Simulation summary

compound	symmetry	theory	result
monoclinic Lu2O3	-	r2SCAN	elastic stiffness C46 10.6 GPa
D03 CoFe3	-	r2SCAN+SOC	orbital magnetic moment of cobalt with spins along the a axis 0.069 μ_B
NdRuSi	P4/nmm	r2SCAN	resistivity × MFP, worst axis 18.0 ×10⁻¹⁶ Ω m²
AgBr2Cl	Cm	r2SCAN+rVV10 shifted to the HSE06 gap	refractive index n along [010] at λ = 589 nm 2.00; index of refraction at 589 nm along a principal axis tilted 31° from a 2.04; index of refraction at 589 nm for light polarized 33° from the c-axis 4.57
AsLaPd	P63/mmc	r2SCAN	unscreened plasma frequency 1.10 eV; Fermi velocity v_F (rms) 3.01 ×10⁵ m/s; ρ_0 × λ 147 ×10⁻¹⁶ Ω m²; lowest Drude plasma frequency 0.56 eV; plasma frequency along the direction where it is highest 1.28 eV; ρλ along the most favorable axis 112 ×10⁻¹⁶ Ω m²
KO8RuS2	C2/m	HSE06	theoretical smallest valence-to-conduction band separation at the same k-point 2.42 eV
AgCuHgF6	P42nm	r2SCAN	magnetisation μ_0M 0.18 T
IrTi2Zn5	Pbam	r2SCAN	bare conduction-electron plasma energy E_p 3.71 eV; smallest principal Drude plasma energy ħω_p 2.45 eV; lowest plasmon energy 14.79 eV; plasmonic quality factor −ε_1/ε_2 at 633 nm 0.16; solar absorptivity of the opaque material 40 %; fraction of daylight transmitted by a 10-nm-thick film 27 %